We ran PBEsol+DMFT on ReWNb2Se8 in Pmm2 and found that its largest persistent d-electron local moment in the paramagnet is 0.243 Bohr magnetons, its largest instantaneous d-shell magnetic moment is 1.713 Bohr magnetons and its m*/m_band is 1.112.

When Ag3Pt6Ru in P3m1 is calculated with PBEsol+DMFT, the largest persistent d-electron local moment in the paramagnet is 0.316 Bohr magnetons, the largest instantaneous d-shell magnetic moment is 1.645 Bohr magnetons and the m*/m_band is 1.064.

When VZrHfSe6 in R3 (fixed HfZrTaSe6 cell) is calculated with PBEsol+DMFT, the largest persistent d-electron local moment in the paramagnet is 1.291 Bohr magnetons, the largest instantaneous d-shell magnetic moment is 2.060 Bohr magnetons and the m*/m_band is 2.122.

When Ni7GeAs2 in I4/mmm is calculated with PBEsol+DMFT, the largest persistent d-electron local moment in the paramagnet is 0.067 Bohr magnetons, the largest instantaneous d-shell magnetic moment is 0.996 Bohr magnetons and the m*/m_band is 1.354.

We ran PBEsol+DMFT on CuAuPt4Co2 in P4mm ((110) biaxial strain, ε = +3%) and found that its largest persistent d-electron local moment in the paramagnet is 1.534 Bohr magnetons, its largest instantaneous d-shell magnetic moment is 1.875 Bohr magnetons and its m*/m_band is 3.122.

We ran PBEsol+DMFT on Pb2V6O in P-3m1 (fixed Ti6Pb2O cell) and found that its largest persistent d-electron local moment in the paramagnet is 0.463 Bohr magnetons, its largest instantaneous d-shell magnetic moment is 1.982 Bohr magnetons and its m*/m_band is 1.633.

We ran PBEsol+DMFT on AlCoMn2 in F-43m ((110) plane strained biaxially by +1.5%, remaining dimensions unchanged) and found that its largest persistent d-electron local moment in the paramagnet is 3.298 Bohr magnetons and its largest instantaneous d-shell magnetic moment is 3.520 Bohr magnetons.

When MgTaCo2 in Fm-3m (on the lattice of MgTaIr2) is calculated with PBEsol+DMFT, the largest persistent d-electron local moment in the paramagnet is 0.518 Bohr magnetons, the largest instantaneous d-shell magnetic moment is 1.500 Bohr magnetons and the m*/m_band is 2.023.

When CsCl-type InRh ((110) biaxial strain, ε = +0.5%) is calculated with PBEsol+DMFT, the largest persistent d-electron local moment in the paramagnet is 0.086 Bohr magnetons, the largest instantaneous d-shell magnetic moment is 1.145 Bohr magnetons and the m*/m_band is 1.145.

When AlPd2 in P63/mmc is calculated with PBEsol+DMFT, the largest persistent d-electron local moment in the paramagnet is 0.011 Bohr magnetons, the largest instantaneous d-shell magnetic moment is 0.686 Bohr magnetons and the m*/m_band is 1.008.

When W2TiS8 in P-3m1 is calculated with PBEsol+DMFT, the largest persistent d-electron local moment in the paramagnet is 0.000 Bohr magnetons and the largest instantaneous d-shell magnetic moment is 1.491 Bohr magnetons.

When Ga2Fe5Si in I4/mmm ((001) biaxial strain, ε = +1.5%) is calculated with PBEsol+DMFT, the largest persistent d-electron local moment in the paramagnet is 2.143 Bohr magnetons and the largest instantaneous d-shell magnetic moment is 2.478 Bohr magnetons.